| crystal | space group | theory | calculated band gap with spin-orbit coupling [eV] |
|---|---|---|---|
| SrSnS2F | P4/nmm | HSE06 hybrid DFT | 0.00 |